Calculated properties

A (010) surface slab of Pd6Cu5Ge (about 13 Å thick (on the ordered crystal's own axes), with Pt for the outermost Cu) was studied in DFT (PBEsol), where its mean density of states in a window of roughly ±0.2 eV centred on E_F equals 0.544 states/eV per atom.
Within HSE06 hybrid DFT, a (100) slab of Pd3Au3Cu2 (space group Immm) (7.8 Å film) is found to have a mean density of states in a window of roughly ±0.2 eV centred on E_F of 0.281 states/eV per atom.
Within r2SCAN+rVV10, the (001) surface of CaNiGa2 (space group Cmcm) (17.2 Å film) is found to have a mean density of states in a window of roughly ±0.2 eV centred on E_F of 0.475 states/eV per atom.
Within r2SCAN meta-GGA, a (100) slab of AuAsTe (space group C2/m) (22.9 Å film) is found to have a mean density of states in a window of roughly ±0.2 eV centred on E_F of 0.189 states/eV per atom.
A (10-10) slab of UHg2 (space group P6/mmm) (17.6 Å film) was studied in DFT (PBEsol), where its mean density of states in a window of roughly ±0.2 eV centred on E_F equals 1.762 states/eV per atom, its degree of spin polarisation around E_F equals 58.81 % and its maximum local spin moment equals 2.704 Bohr magnetons.
The (110) surface of NbWMo2 (space group F-43m) (6.7 Å film) was studied in HISS, where its mean density of states in a window of roughly ±0.2 eV centred on E_F equals 0.812 states/eV per atom.
NiAgCu5 (space group I4mm) was studied in r2SCAN meta-GGA, where its mean density of states in a window of roughly ±0.2 eV centred on E_F equals 0.397 states/eV per atom.
Within rMS-RPBEl, Sr2GeAsSb (space group P-1) is found to have a mean density of states in a window of roughly ±0.2 eV centred on E_F of 0.135 states/eV per atom.
A (10-11) slab of CaMg3 (space group P6_3/mmc) (3.9 Å film) was studied in r2SCAN meta-GGA (remark: doubtful), where its mean density of states in a window of roughly ±0.2 eV centred on E_F equals 0.690 states/eV per atom.
Within vdW-DF2, a (100) slab of CaAu2Al (space group Pnma) (7.5 Å film) is found to have a mean density of states in a window of roughly ±0.2 eV centred on E_F of 0.510 states/eV per atom.
The (11-20) surface of Mo2Ru3Ni (space group P3m1) (4.1 Å film) was studied in DFT (PBEsol), where its mean density of states in a window of roughly ±0.2 eV centred on E_F equals 1.226 states/eV per atom.
A (10-10) film of CoAuSn4 (about 8 Å thick ({211} on the underlying cubic axes), with In for the outermost Sn) was studied in BEEF-vdW (remark: doubtful: a label or description may not fit the structure that was computed), where its mean density of states in a window of roughly ±0.2 eV centred on E_F equals 0.611 states/eV per atom.
Within r2SCAN meta-GGA, the (100) surface of ScFeC2 (space group P4/nmm) (9.9 Å film) is found to have a mean density of states in a window of roughly ±0.2 eV centred on E_F of 0.297 states/eV per atom, a degree of spin polarisation around E_F of 1.15 % and a maximum local spin moment of 2.832 Bohr magnetons.
A (110) slab of MnAu2Zn (space group Fm-3m) (4.4 Å film) was studied in DFT (PBEsol), where its mean density of states in a window of roughly ±0.2 eV centred on E_F equals 0.509 states/eV per atom and its maximum local spin moment equals 4.139 Bohr magnetons.
A (110) slab of CaY2Pd (space group P4/mmm) (5.0 Å film) was studied in HSE06 hybrid DFT, where its mean density of states in a window of roughly ±0.2 eV centred on E_F equals 0.806 states/eV per atom.
Within HSE06 hybrid DFT, a (100) surface slab of Pd7Ni5 (about 11 Å thick) is found to have a mean density of states in a window of roughly ±0.2 eV centred on E_F of 0.317 states/eV per atom, a degree of spin polarisation around E_F of -29.38 % and a maximum local spin moment of 1.423 Bohr magnetons.
Within BLYP, the (100) surface of Zr2WGe2 (space group P4/mbm) (13.6 Å film) is found to have a mean density of states in a window of roughly ±0.2 eV centred on E_F of 0.689 states/eV per atom.
Within r2SCAN meta-GGA, a (11-20) slab of PtPd3 (space group P-6m2) (4.1 Å film) is found to have a mean density of states in a window of roughly ±0.2 eV centred on E_F of 2.173 states/eV per atom.
Within DFT (PBEsol), Ir3Co4 (space group R-3m) is found to have a mean density of states in a window of roughly ±0.2 eV centred on E_F of 1.205 states/eV per atom, a degree of spin polarisation around E_F of -22.71 %, a G_H of 161.5 GPa, a VRH-averaged elastic modulus E of 407.9 GPa, an elastic modulus C11 of 575.6 GPa and an elastic modulus C12 of 188.5 GPa.
A (110) slab of Sc3GaO (space group Cmcm) (12.7 Å film) was studied in GAM, where its mean density of states in a window of roughly ±0.2 eV centred on E_F equals 0.871 states/eV per atom.
Within DFT (PBEsol), a (110) slab of Hf2MoIn (space group P4/mmm) (7.2 Å film) is found to have a mean density of states in a window of roughly ±0.2 eV centred on E_F of 1.093 states/eV per atom.
Within DFT (PBEsol), a (101) surface slab of Pt3Ga (about 9 Å thick, with Co for the outermost Pt) is found to have a mean density of states in a window of roughly ±0.2 eV centred on E_F of 1.029 states/eV per atom, a degree of spin polarisation around E_F of -56.50 % and a maximum local spin moment of 1.851 Bohr magnetons.
A (001) slab of Ti2RhSi2 (space group C2/m) (7.9 Å film) was studied in vdW-DF2, where its mean density of states in a window of roughly ±0.2 eV centred on E_F equals 1.046 states/eV per atom.
Within DFT (PBEsol), a (110) slab of Ru2GeSn (space group P4/mmm) (4.4 Å film) is found to have a mean density of states in a window of roughly ±0.2 eV centred on E_F of 1.294 states/eV per atom.
Within HSE06 hybrid DFT, a (010) slab of Ti3S (space group Cmcm) (9.2 Å film) is found to have a mean density of states in a window of roughly ±0.2 eV centred on E_F of 0.633 states/eV per atom.
Within HSEsol, a (111) slab of Cu3Au-type PtNi3 (8.3 Å film) is found to have a mean density of states in a window of roughly ±0.2 eV centred on E_F of 0.354 states/eV per atom, a degree of spin polarisation around E_F of 3.64 % and a maximum local spin moment of 1.141 Bohr magnetons.
Within DFT (PBEsol), the (110) surface of Hf5MoRu4 (space group P4/mmm) (4.5 Å film) is found to have a mean density of states in a window of roughly ±0.2 eV centred on E_F of 0.738 states/eV per atom.
Within r2SCAN+SOC, the (110) surface of Hf3RhCu2 (space group P4/mmm) (9.2 Å film) is found to have a mean density of states in a window of roughly ±0.2 eV centred on E_F of 0.865 states/eV per atom.
Within DFT (PBEsol), a (010) slab of Ti2V3Si4 (space group P2_1/c) (9.6 Å film) is found to have a mean density of states in a window of roughly ±0.2 eV centred on E_F of 0.712 states/eV per atom.
AuIn8 (space group I4/mmm) was studied in HSE06 hybrid DFT, where its mean density of states in a window of roughly ±0.2 eV centred on E_F equals 0.379 states/eV per atom.
A (11-20) slab of MnFe2Ni (space group R-3m) (4.9 Å film) was studied in DFT (PBEsol) (remark: doubtful), where its mean density of states in a window of roughly ±0.2 eV centred on E_F equals 1.367 states/eV per atom, its degree of spin polarisation around E_F equals -36.61 % and its maximum local spin moment equals 2.731 Bohr magnetons.
Within DFT (PBEsol), a (100) slab of Fe2IrRh6 (space group C2/m) (12.4 Å film) is found to have a mean density of states in a window of roughly ±0.2 eV centred on E_F of 1.364 states/eV per atom, a degree of spin polarisation around E_F of 12.56 % and a maximum local spin moment of 2.933 Bohr magnetons.